- tetragonal AgHfTi [P4/nmm, #129]: LAK (remark: doubtful: it includes the strain energy of another functional's geometry) energy relative to the I4mm structure 68.47 meV/atom
- MgPtGa [P-62m]: MACE-MPA-0 (machine-learned potential) energy relative to the I4mm structure -115.0 meV/atom